Computed values

1. missing O atom with F added, near the boundary of amorphous SiO₂ on amorphous InGaZnO₄ (model 2), at a depth of 5.7 Å in amorphous SiO₂ from interface 2: HISS (remark: one site in one model; not checked against measurements) passivation energy with respect to molecular F₂ for EF at midgap of amorphous InGaZnO₄ (exothermic < 0) -4.81 eV, DFT reaction energy of HF passivation with 1/2 H₂ by-product, EF at mid-gap in amorphous InGaZnO₄ (negative values exothermic) -1.77 eV